Simulation summary

1. MnPt2Zn8 (Immm), (010) surface, 7.0 Å film: r2SCAN+rVV10 (remark: not the ground state) net moment 0.38 μB/atom
2. La3Cu (Pnma, no. 62), K on the La site (K_La) (15-fold site), 1 in 24: BEEF-vdW (remark: doubtful: it includes the strain energy of another functional's geometry) substitution energy 1.47 eV